First-principles data

| Formula | Symmetry | System | Method | Remark | Result |
|---|---|---|---|---|---|
| ZrAuGa intermetallic | P6_3mc, hexagonal | (11-20) surface, 6.5 Å film | DFT-r2SCAN | - | density of states within about 0.2 eV of the Fermi energy 0.897 states/eV per atom |
| magnesium lanthanum vanadium oxide (MgLa2VO6) | R-3, rhombohedral | (11-20) surface, 8.3 Å film | DFT-PBEsol | - | density of states within about 0.2 eV of the Fermi energy 0.336 states/eV per atom; spin polarization near the Fermi level 100 % |
| Mg3Y3Pt2Al | P-62m | - | mBEEF | - | density of states within about 0.2 eV of the Fermi energy 0.666 states/eV per atom |
| ordered Ta0.5Nb0.5Mo (010) surface | Cmm2, orthorhombic | 4.6 Å film | BEEF-vdW | - | density of states within about 0.2 eV of the Fermi energy 1.231 states/eV per atom |
| Zr2Nb2Pd intermetallic | I4/mmm, tetragonal | - | BEEF-vdW | - | density of states within about 0.2 eV of the Fermi energy 0.959 states/eV per atom |
| yttrium scandium phosphide (YSc5P6) | C2/m, monoclinic | (010) surface, 5.6 Å film | DFT-r2SCAN | - | density of states within about 0.2 eV of the Fermi energy 0.402 states/eV per atom |
| tetragonal palladium difluoride (001) surface | - | 3.5 Å film | WC | - | density of states within about 0.2 eV of the Fermi energy 0.572 states/eV per atom |
| SrCaAuAg intermetallic | - | thin film exposing the (110) face, about 8 Å thick, with Cu for the outermost Ag | DFT-PBEsol | - | density of states within about 0.2 eV of the Fermi energy 0.655 states/eV per atom |
| Au2Ag12In5 | C2/m | (100) surface, 13.1 Å film | DFT-PBEsol | - | density of states within about 0.2 eV of the Fermi energy 0.357 states/eV per atom |
| Sc5In4Ga | P4/mmm | - | HSEsol | - | density of states within about 0.2 eV of the Fermi energy 0.548 states/eV per atom |
| TiMo | Pmmn | (001) surface, 8.9 Å film | r2SCAN+rVV10 | - | density of states within about 0.2 eV of the Fermi energy 1.510 states/eV per atom |
| iridium zinc germanide (IrZn2Ge) | P6_3/mmc, hexagonal | - | LDA+SOC | - | density of states within about 0.2 eV of the Fermi energy 0.205 states/eV per atom |
| L12-ordered Fe3Pt (311) surface | - | 6.6 Å film | DFT-PBEsol | - | density of states within about 0.2 eV of the Fermi energy 1.126 states/eV per atom; spin polarization near the Fermi level -62.77 %; largest single-site spin moment (m_max) 2.947 μ_B |
| Mg6CuZn intermetallic | I4/mmm, tetragonal | - | DFT-HSE06 | - | density of states within about 0.2 eV of the Fermi energy 0.323 states/eV per atom |
| IrCuZnGa intermetallic | - | thin film exposing the (100) face, about 10 Å thick, with Ag for the outermost Cu | DFT-r2SCAN | doubtful | density of states within about 0.2 eV of the Fermi energy 0.375 states/eV per atom |
| SrLa4Pt4 intermetallic | - | thin film exposing the (100) face, about 10 Å thick (on the ordered crystal's own axes) | v2-sregTM | - | density of states within about 0.2 eV of the Fermi energy 0.638 states/eV per atom |
| SrY4In5 intermetallic | P4/mmm, tetragonal | - | r2SCAN+SOC | - | density of states within about 0.2 eV of the Fermi energy 0.516 states/eV per atom |
| PtHg | - | (110) film, about 8 Å thick | DFT-PBEsol | - | density of states within about 0.2 eV of the Fermi energy 0.349 states/eV per atom |
| IrNi5Zn6 intermetallic | Cmmm, orthorhombic | (010) surface, 18.3 Å film | DFT-HSE06 | - | density of states within about 0.2 eV of the Fermi energy 0.295 states/eV per atom |
| Sr3Pd2Sn3 | C2/m | (010) surface, 11.7 Å film | DFT-HSE06 | - | density of states within about 0.2 eV of the Fermi energy 0.508 states/eV per atom |
| titanium nickel silicide (TiNiSi) | P-62m, hexagonal | (10-10) surface, 10.5 Å film | DFT-PBEsol | - | density of states within about 0.2 eV of the Fermi energy 0.813 states/eV per atom |
| LaPdGe2 | Cmcm | - | DFT-PBEsol | - | density of states within about 0.2 eV of the Fermi energy 0.395 states/eV per atom; Hill-averaged shear modulus GH 43.40 GPa; Hill Young's modulus EH 113.9 GPa; isotropic Poisson ratio (VRH) 0.312; aggregate compressional wave velocity VP 4.492 km/s; S-wave velocity of the polycrystalline material 2.346 km/s |
| SrCa2Zn2 intermetallic | I4/mmm, tetragonal | (100) surface, 4.9 Å film | DFT-HSE06 | - | density of states within about 0.2 eV of the Fermi energy 0.575 states/eV per atom |
| NaCd4As3 | R-3m | (11-20) surface, 8.9 Å film | DFT-PBEsol | - | density of states within about 0.2 eV of the Fermi energy 0.056 states/eV per atom |